Calculations on HgZnS2 [P2_1/m, no. 11] (keeping the CdHgS2 lattice) with GLLB-SC yield an electron effective mass of 0.22 m_e.